With r2SCAN+rVV10, we obtain for bis(cyclopentadienyl)nickel adsorbed on clean TiN(100) surface (1.16 nm² periodic slab model) (remark: the adsorbed molecule has a nearly broken bond) a closest approach of the molecule's Ni to any surface N atom of 1.82 Å, a closest approach of the molecule's C to any surface Ti atom of 2.61 Å, a relative lengthening of the molecule's most elongated Ni-C bond upon adsorption of 107 % and a net Bader charge of the adsorbed molecule of -0.89 e.